With transition-state theory on r²SCAN+rVV10, we obtain for one HF molecule in amorphous SiO2 of ordinary density, built by bond switching (at one cell's bottleneck, in a ring of 7 Si and 7 O atoms, centred 2.41 Å from the nearest atom of the undisturbed glass, closest contact H to O 1.66 Å) (remark: not checked against measurements; the glass is a bond-switching model; uncertain by an order of magnitude or more; a real film may be far more permeable) a log10 P at 200 °C for that cell (dilute-gas permeability P in mol/(m·s·Pa)) of -13.5, a log10 P at 400 °C for that cell (dilute-gas permeability P in mol/(m·s·Pa)) of -13.9 and a log10 P at 900 °C for that cell (dilute-gas permeability P in mol/(m·s·Pa)) of -14.2. Calculations on Ru(EtCp)2 adsorbed on bare β-Mo2N(001) (coverage 0.69 per nm², intact) with r²SCAN+rVV10 (remark: partly dissociated, with a bond stretched by over 18%; the surface is metastable, as it has a lower form) yield a distortion energy of the surface on adsorption of 1.24 eV, an adsorbate deformation energy of 8.88 eV and a ΔE_int of the deformed adsorbate and slab of -13.01 eV. With DD-r²SCAN, we obtain for substitutional zinc on the titanium site in tetragonal O3SrTi [I4/mcm, #140] (spin-polarized, total moment 0 μB at charge state 0 and 1 μB at charge state -1) (remark: one charge is never the lowest (negative U); one vibration describes it poorly; depends on the cell's size; may include a distortion of the host itself; from an extrapolated curve; such barriers missed their lab check, and real ones can be far lower) an Eb,n (classical, CC diagram, q = 0 before capture) of 0.21 eV, a ΔEb for e⁻ capture (Marcus), initial charge state 0 of 0.06 eV and a hole capture barrier from Marcus theory (initial charge state -1) of 0.39 eV. With G0W0@ωB97X-D3(BJ)//ωB97X-D3(BJ), we obtain for gaseous SiF3O (name: trifluorosiloxy radical) (remark: not checked against measurements) an electron binding energy of occupied level 7, numbered downward from the highest with degenerate levels taken together of 17.6 eV, an electron binding energy of occupied level 8, numbered downward from the highest with degenerate levels taken together of 17.7 eV, an electron binding energy of occupied level 9, numbered downward from the highest with degenerate levels taken together of 18.4 eV, an electron binding energy of occupied level 10, numbered downward from the highest with degenerate levels taken together of 19.2 eV, an electron binding energy of occupied level 11, numbered downward from the highest with degenerate levels taken together of 21.0 eV and an electron binding energy of occupied level 12, numbered downward from the highest with degenerate levels taken together of 31.0 eV. With DFT-r2SCAN, we obtain for an O atom (bonded to 1 In and 2 Ga; 3.52 Å from the defect) at an O vacancy with one H 2.3 Å away (charge -1; as H on metal; the missing O was bonded to 1 In and 3 Ga; the metals nearest to the vacant site are Ga at 1.6 Å, Ga at 1.7 Å, Ga at 2.3 Å, In at 2.7 Å and Ga at 3.3 Å) in amorphous oxide of In and Ga in the atomic ratio 1:2 (remark: such values missed their lab check; a learned potential made the glass; metals trap two of the electrons, and in HSE06 such forms are almost never as stable as charge +1) a ¹⁷O quadrupole coupling C_Q (eQV_zz/h) of -4.52 MHz and an EFG asymmetry parameter η of 0.71. Calculations on a Zn atom (bonded to 4 O; 3.12 Å from the defect) at an O vacancy (charge +2; the missing O was bonded to 2 In and 1 Ga; nearest metals Ga at 2.0 Å, In at 2.4 Å, In at 2.4 Å, Zn at 3.1 Å and Ga at 3.3 Å) in amorphous InGaZnO_x (In/Ga/Zn molar ratio 2/1/2) with DFT-r2SCAN (remark: such values missed their lab check; a learned potential made the glass) yield a zinc-67 quadrupolar coupling C_Q of 16.6 MHz and an EFG asymmetry parameter η of 0.45. With ωB97M-V/C-PCM//B3LYP-D4, we obtain for the wet-etch reaction in which aqueous F⁻ breaks the Si-Si bond of silicon modeled as a Si(OH)3-SiH2F cluster (extra explicit waters: 3, etchant: 1 M, mechanism: associative) (remark: this method missed its lab check; the change with temperature is unreliable) a log10 of the per-bond transition state theory rate in s⁻¹ at 80 °C in 1 M etchant of 5.8. With r²SCAN+rVV10, we obtain for wurtzite GaN alloyed with Li and Si at 2.08% and 4.17% of the cation sites, respectively (stress-free, one Ga45Si2LiN48 SQS, homogeneous ferroelectric reversal along the path through the layered-hexagonal nonpolar reference) a mean anion shift relative to the cation sublattice of 1.269 Å and a path-averaged dynamical charge of the anion of -2.97 e. With DFT-r2SCAN, we obtain for an isolated [010] nanowire with a diameter of 0.81 nm, made of nickel silicide Ni2Si [Pnma, #62] (modeled as a periodic Ni12Si6 cell of 18 atoms) (remark: this method missed its lab check on elements' work functions; partly reconstructed from the ideal cut) a Φ of 4.58 eV. With LAK on r²SCAN+rVV10 geometries, we obtain for 2H-MoS2 (P63/mmc) with Nb on 3.12% of the Mo sites (5.8×10²⁰ cm⁻³) (bulk layered crystal, periodic array of neutral dopants, at the undoped r2SCAN+rVV10 lattice, no spin-orbit coupling) (remark: the same calculation in HSE06 missed its lab check) a m_opt,c of the pristine host under rigid-band hole doping to the same carrier concentration of 1.05 m₀ and an optical effective mass perpendicular to the c axis of the undoped host in the rigid-band approximation at the same hole concentration of 0.759 m₀. Calculations on the band of the symmetric Mo-O stretch of O bonded to Hf and Mo (one mode per cell) at the reacting site after the step O-MoO2Cl* + H2O → O-MoO2(OH)* + HCl (earlier: MoO2Cl2 binds at O-H and loses Cl as HCl) on hydroxylated monoclinic HfO2(-111) with terminal and bridging OH densities of 2.3 and 2.3 nm⁻² respectively (cell area 1.3 nm²) with DFT-PBEsol (remark: not checked against measurements; the product may have lower forms) yield an infrared band strength per cell for out-of-plane polarisation of 24 km/mol. With PBE0-D3(BJ)/SMD//B3LYP-D4 with no outer waters, we obtain for the aqueous half-reaction [TeOF3(OH)2]⁻ + 2 H⁺ + 2 e⁻ ⇌ [TeF3(OH)2]⁻ + H2O (remark: the same calculation in ωB97M-V/SMD missed its lab check; the method's mean absolute error on like measurements is 0.38 V) a standard electrode potential relative to the standard hydrogen electrode (SHE) of 1.18 V.